DFT results

1. TiPtSi2 (space group P21/m), +2.25% biaxial strain in the (001) plane: r2SCAN computed bandgap 0.00 eV
2. zinc-blende AlP (space group F-43m, #216), -1.5% uniaxial strain parallel to [001]: HSE06@PBE computed bandgap 2.15 eV; vs experimental value: unstrained AlP (zincblende, F-43m): band gap 2.43 eV (300 K, indirect)
3. MgS (space group Fm-3m), on the lattice of MgSe: HSE06 computed bandgap 3.44 eV
4. double perovskite MgPb2TeO6 (space group Fm-3m, #225): B3LYP (remark: doubtful: the step to a band edge, which was taken from another method's bands, may not hold here) computed bandgap 4.45 eV